First-principles data

Compound; Space group; Case; Method; Remark; Result
cubic copper; Fm-3m; substitutional Au on the Cu site at the 1/2⟨110⟩ 60° dislocation, Burgers vector 1/2⟨110⟩, line along ⟨110⟩, glide plane (111), one defect per 7.6 Å of line; GGA-PBEsol; the same calculation in r2SCAN missed its lab check; binding energy to the dislocation (positive = attractive) 0.27 eV
HfO2 on the In-terminated InAs(001) surface; -; mean line of the regular O atoms inside the amorphous HfO2 in a stack; r2SCAN ΔSCF on HSE06 geometries; one small model of the interface; O 1s binding energy relative to the InAs VBM, calibrated to one measured peak 530.01 eV
orthorhombic titanium disilicide; Fddd; substrate-free layer, 0.62 nm thick, parallel to the (010) plane, with a the shortest axis and c the longest, 9 atomic layers, both faces Si-terminated and cut 0.72 Å above the next Ti layer, with 4.9 Cl atoms/nm² adsorbed in an ordered layer on the top face; RPBE on rescaled r2SCAN geometries; this method missed its lab check on elements' work functions; WF (avg. of top and bottom faces) 4.74 eV
fluorinated wurtzite ZnO(10-10), with 11.9 F per nm²; -; "Cl atom (in Cl3Hf; bonded to Hf, and to Zn of the surface) of reacted HfCl4 (split into Cl3Hf (on F, O and Zn) and Cl (on Zn)), coverage 0.75 per nm²"; PBEsol ΔSCF on r2SCAN+rVV10 geometries; "its lab check passed, but had no case like this; the surface is metastable, as it has a lower form; other products may be lower"; chlorine 2p3/2 ionisation energy referred to the adsorbate-free surface's vacuum level after calibration against a single measured line 205.72 eV
non-crystalline In–Ga–Zn oxide with [In]:[Ga]:[Zn] = 4:2:3; -; "In atom (bonded to 6 O; 3.90 Å from the defect) at interstitial H (charge -1; as H on metal; nearest metals In at 1.9 Å, Ga at 2.0 Å, Ga at 2.1 Å, Ga at 2.8 Å and Zn at 3.4 Å)"; r²SCAN; "such values missed their lab check, which had only other elements; a learned potential made the glass; usually not the lowest form at this charge"; "C_Q (e²qQ/h) of ¹¹⁵In 138 MHz; electric-field-gradient (EFG) asymmetry η 0.24"
Pd adatom on free-standing graphene with a hexavacancy (one six-membered ring missing) whose 6 rim atoms are replaced by N; -; -; rev-vdW-DF2 on r2SCAN+rVV10 geometries; the same calculation in r2SCAN+rVV10 missed its lab check; "−ΔE_ads at the most stable site, relative to the free atom 3.33 eV; energy of the most strongly bound site measured from the adatom state on the pristine sheet -2.03 eV"
amorphous Si2N2O slab bearing NH2 (1.7 nm⁻²), OH (3.4 nm⁻²) and NH (3.4 nm⁻²); -; "reaction Hf(NMe2)4 → HfC8H24N4(H)* (in which the surface's O-H bond parts, with what it took from the surface in brackets; Hf(NMe2)4 = tetrakis(dimethylamido)hafnium), 1.18 nm² cell"; ωB97M-V//r2SCAN+rVV10; "not checked against measurements; its edge-sharing tetrahedra may be unusually reactive; one patch of a glass that a learned potential made; the slab has a lower form"; ΔE_r for forming the adsorbed products from the non-interacting reactants -1.89 eV
gas-phase protolysis Mo(CH2CHCH2)Cp(CO)2 + N2H4 → Mo(CH2CHCH2)(NH2NH)(CO)2 + CpH; -; -; transition-state theory with Eckart tunneling on PBE0-D3(BJ)//ωB97X-D3(BJ); the same calculation in ωB97M-V missed its lab check on rates; "log10(k_∞/cm³ molecule⁻¹ s⁻¹) at 100 °C -33.5; log10(k_∞/cm³ molecule⁻¹ s⁻¹) at 200 °C -29.5; log10(k_∞/cm³ molecule⁻¹ s⁻¹) at 300 °C -26.9; log10(k_∞/cm³ molecule⁻¹ s⁻¹) at 400 °C -25.0"
amorphous In-Ga-Zn oxide (In:Ga:Zn = 5:1:6); -; "In atom (bonded to 5 O; 2.40 Å from the defect) at interstitial H (charge -1; as a hydroxyl; nearest metals Zn at 2.1 Å, In at 2.4 Å, Zn at 2.5 Å, Zn at 2.6 Å and Zn at 2.9 Å)"; r²SCAN; "such values missed their lab check, which had only other elements; a learned potential made the glass; the structure isn't a minimum in HSE06; it may ionize in a larger cell; metals trap two of the electrons, and in HSE06 such forms are almost never as stable as charge +1; includes a lasting rearrangement of the glass"; "C_Q (e²qQ/h) of ¹¹⁵In 245 MHz; electric-field-gradient (EFG) asymmetry η 0.52"
aqueous species Fe(CH2O2)(OH)(H2O)4²⁺; -; "octahedral, sextet, ligand bound by 1 carboxyl O, protonated at carboxyl O; ligand, in any protonation state: formate"; ωB97M-V/SMD//B3LYP-D4 with no outer waters; -; "net atomic charge of iron from intrinsic atomic orbitals 1.94 e; intrinsic atomic orbital charge on the formate ligand 0.02 e; IAO group charge averaged over the water ligands 0.13 e; hydroxide ligand IAO charge -0.49 e; intrinsic atomic orbital (IAO) charge of the most positive hydrogen 0.451 e; spin density condensed to the iron atom 4.34"
the gas-phase ion-pair formation e⁻ + InMe2Cl → InMe2⁺ + Cl⁻ + e⁻; -; -; r2SCAN-D4//ωB97X-D3(BJ); not checked against measurements; thermodynamic threshold (T = 0 K) 6.62 eV
alpha-quartz silica; -; pair made of a Sn-for-Si substitution and a Mg-for-Si substitution, net spin 0 μB at charge 0 and 1 μB at charge -1; HSE; it has rearranged away from the named sites; "(0/-1) defect level above the top of the valence band 3.25 eV; (0/-1) defect level below the bottom of the conduction band 4.57 eV"
gaseous SnMe2(OH); -; name: hydroxodimethyltin; ωB97X-D3(BJ); -; "net Hirshfeld charge on the Sn atom 0.46 e; least positive methyl ligand charge (Hirshfeld) -0.11 e; highest signed partial charge on one Me ligand (Hirshfeld partitioning) -0.10 e; Hirshfeld charge of the hydroxo ligand -0.25 e; Hirshfeld N_α − N_β for the Sn atom 0.66; min. Hirshfeld spin on one Me ligand 0.12"
hexagonal gallium nitride; -; nitrogen–gallium divacancy, net spin 0 μB at charge 0 and 1 μB at charge -1; r²SCAN; "a lower electronic state was found; the carrier changes its orbital on the way; such barriers missed their lab check, and real ones can be far lower"; "electron capture barrier from Marcus theory (initial charge state 0) 0.04 eV; classical barrier for hole capture at charge state -1 (configuration-coordinate diagram) 0.02 eV; Marcus barrier for hole capture in charge state -1 0.02 eV"
gas-phase dissociation MoCpCl⁻ → MoCp + Cl⁻; -; -; ωB97M-V//ωB97X-D3(BJ); not checked against measurements; fragmentation energy at 0 K 2.64 eV
InGaZnO4 in the amorphous phase; -; "Ga atom (bonded to 5 O; to 6 O without the defect; 2.93 Å from the defect) at interstitial H (charge +1; as a hydroxyl; nearest metals In at 2.4 Å, In at 2.6 Å, Ga at 2.9 Å, In at 3.0 Å and Ga at 3.1 Å)"; r²SCAN; "not checked against measurements; a learned potential made the glass; without the cell's charged background, about 0.2 eV higher per unit of positive charge; with the core hole its sign may differ"; "ΔE_B(Ga 1s, initial state) with respect to the pristine-film Ga average 0.10 eV; initial-state chemical shift of the Ga 1s XPS binding energy from the same atom's defect-free value 0.36 eV"
perovskite SrTiO3 with 1 La for Sr and 1 Al for Ti in 4 formula units; -; lowest arrangement found, (001) film clamped to the lattice of SrMoO3, space group P1, pseudocubic axes a ≤ b, single domain at 0 K and fixed strain; r2SCAN+rVV10 with PBEsol's Born charges and ε∞; "this method missed its lab check; for one orientation of the dopants; the cell is polar, so this may be a frozen ferroelectric's response; r2SCAN+rVV10 missed a lab check of how strain shifts anatase's soft mode; omits the quantum motion that keeps real SrTiO3 non-polar"; "field-induced polarization perpendicular to the film at 1 MV/cm, for the softer field polarity 4.17 μC/cm²; energy stored per unit volume at a through-thickness field of 1 MV/cm of the softer polarity 2.07 J/cm³"
P42/nmc ZrO2 containing 6.25 cation% Ge and non-compensating O vacancies on 1.56% of the O sublattice; -; stress-free, one quasi-random Zr30Ge2O63 cell; HSE; not checked against measurements; tr(ε_∞)/3 4.74
reactant complex of the gas-phase reaction Hf(CH3)2Cp2 + Si(OH)2(OSiH3)2 → Hf(OSi(OH)(OSiH3)2)(CH3)2Cp + CpH; -; "singlet; second reactant: a molecular model of a geminal silanol; surface modeled: silica"; PBE0-D3(BJ)//ωB97X-D3(BJ); not checked against measurements; relative enthalpy at 298 K (vs. separated reactants) -29.4 kJ/mol
surface decomposition of Mo(OH)* to Mo* + OH* over Mo(110); -; -; r2SCAN+rVV10//rev-vdW-DF2; the same calculation in rev-vdW-DF2 missed its lab check; reaction barrier measured from the adsorbed reactant 0.25 eV
gaseous IrMeCl2; -; name: dichloro(methyl)iridium; binary-encounter-Bethe (BEB) theory on Hartree-Fock orbitals with an ωB97M-V threshold; "not checked against measurements; Hartree-Fock's electronic state may differ from DFT's"; "total electron-impact ionization cross section at 70 eV 13.8 Å²; total electron-impact ionization cross section at 100 eV 13.5 Å²; total electron-impact ionization cross section at 200 eV 10.8 Å²; total electron-impact ionization cross section at 500 eV 6.35 Å²; total electron-impact ionization cross section at 1000 eV 3.85 Å²"
near-interface N dangling bond back-bonded to three Ga for SiO2 on polar GaN faces; -; 0.8 Å into the GaN from interface 2, the N face, (000-1), of GaN against SiO2, total charge 0, reaction: N• + H2 → N-H + H; r²SCAN; "one path at one site in one model; the reactants have a lower arrangement; only H's modes are counted; not checked against measurements"; "zero-point energy contribution to the forward reaction barrier for hydrogen (¹H) -0.053 eV; zero-point energy of the transition state minus that of the reactant state, with deuterium -0.038 eV; zero-point energy correction to the reverse barrier for hydrogen -0.045 eV; zero-point energy correction to the reverse barrier for deuterium -0.032 eV; zero-point vibrational energy (ZPVE) correction to the energy of reaction, with H -0.008 eV; ΔZPE of reaction for D -0.006 eV"
reactant complex of the gas-phase oxidative addition Ru(PhEt) + CH3OH → RuH(CH3O)(PhEt); -; "triplet; PhEt: ethylbenzene"; PBE0-D3(BJ)//ωB97X-D3(BJ) (ωB97X-V for some structures); not checked against measurements; relative enthalpy at 298 K (vs. separated reactants) -56.0 kJ/mol
N-vacancy defect near the interface between Si3N4 and Si(111); -; 2.9 Å into the amorphous Si3N4 from interface 2, at a site bonded to 3 Si; HSE; "one site in one model; one charge is only metastable; includes a wider rearrangement of the stack; this method missed its lab check; includes rebonding"; configuration-coordinate difference ΔQ between the 0 and -1 charge states 15.4 amu^½ Å
bare TiN(100); -; "reaction HfCl3* → HfCl2* + Cl* (further dissociation; following HfCl4 → HfCl3* + Cl*; the grafted Hf is bonded to one N of the surface), 1.16 nm² cell"; RPBE//r2SCAN+rVV10; "not checked against measurements; a lower path may exist"; E_a,rev 0.16 eV
pre-reactive complex for the protonolysis reaction RhCl(PF3)2 + HCOOH → Rh(HCOO)(PF3)2 + HCl in the gas phase; -; singlet; PBE0-D3(BJ)//ωB97X-D3(BJ); not checked against measurements; relative enthalpy at 298 K (vs. separated reactants) -125.3 kJ/mol
decomposition of surface-bound CH3CCH to surface-bound CH3CC and hydrogen adatom on Ru(10-15); -; -; rev-vdW-DF2; this method missed its lab check; "reaction barrier measured from the adsorbed reactant 0.13 eV; apparent activation barrier, referenced to the gas-phase reactant -3.11 eV"
non-crystalline In–Ga–Zn oxide with [In]:[Ga]:[Zn] = 3:1:1; -; "Ga atom (neighbours O at 1.86, 1.93, 1.96 and 2.04 Å; nearest metal Zn at 2.90 Å; 1.7 Å from the defect) at an O vacancy (charge +1; the missing O was bonded to 3 In and 1 Ga; nearest metals Ga at 1.7 Å, In at 2.2 Å, In at 2.5 Å, In at 2.9 Å and In at 3.4 Å)"; r²SCAN; "a learned potential made the glass; this form is never the stable one in HSE06"; "s-orbital spin population in the atom's PAW sphere 0.040 electrons; α minus β p-electron population in the atom's PAW sphere 0.054 electrons; spin-up minus spin-down d occupation in the atom's PAW sphere 0.010 electrons"
gas-phase dissociative ionization e⁻ + HfEt(NMe2) → Hf(NMe2)⁺ + C2H5 + 2 e⁻; -; -; ωB97M-V//ωB97X-D3(BJ); "not checked against measurements; the spin-orbit correction may lower a closed shell slightly too much"; thermodynamic threshold (T = 0 K) 8.67 eV
one S atom filling a single Al vacancy 2.1 Å beneath the Al/Co-terminated (110) facet of CoAl; -; -; RPBE on rescaled rev-vdW-DF2 geometries; the same calculation in rev-vdW-DF2 missed its lab check on pure metals; "substitution energy of S for Al (S referenced to gas-phase H2S minus H2, Al to solid Al) 2.13 eV; energy of segregation from the corresponding site 4.1 Å deep to this site (negative if favorable) -0.73 eV"
Ti-doped monoclinic Hf0.5Zr0.5O2 (P21/c) with 3.12% of cation sites substituted; -; stress-free, one quasi-random Zr16Hf15TiO64 cell; HSE06 on r2SCAN+rVV10 geometries; not checked against measurements; "highest occupied level relative to that of the polar Pca2_1 phase, aligned at the anions 0.03 eV; anion-aligned conduction band edge, with the polar Pca21 phase's conduction band edge as zero 0.01 eV"
the gas-phase reaction Zn(tBu)Cl → ZnHCl + Me2C=CH2; -; -; CCSD(T)//PBE0-D3(BJ); not checked against measurements; reaction enthalpy at 298 K 87.7 kJ/mol